First-principles data

r2SCAN run on Cu₂InBS₄ (#82) finished: ΔE for the lowest-energy site swap of two unlike atoms = 0.93 eV
r2SCAN run on Zr₂ZnSb₃ (#115) finished: ΔE for the lowest-energy site swap of two unlike atoms = 0.95 eV
r2SCAN run on LaAu2In3 (C2/m) finished: ΔE for the lowest-energy site swap of two unlike atoms = 0.47 eV
r2SCAN run on CuPt-ordered Ga₂AsP finished: ΔE for the lowest-energy site swap of two unlike atoms = 2.77 eV